1. NiPd₂O₃ in Pnma: r²SCAN D_calc 7.59 g/cc, energy relative to competing phases 37 meV atom⁻¹, cohesive energy 4.32 eV atom⁻¹
2. PdSi₆ in Cmcm: r²SCAN D_calc 3.40 g/cc, energy relative to competing phases 31 meV atom⁻¹, cohesive energy 4.70 eV atom⁻¹, D(EF) 0.08 per eV per atom
3. Y2Cu5Bi in P-6m2: r²SCAN D_calc 7.19 g/cc, energy relative to competing phases 208 meV atom⁻¹, cohesive energy 3.97 eV atom⁻¹, D(EF) 0.36 per eV per atom
4. CaAl₂TaS₆ in P2₁: r²SCAN D_calc 3.26 g/cc, energy relative to competing phases 38 meV atom⁻¹, cohesive energy 4.96 eV atom⁻¹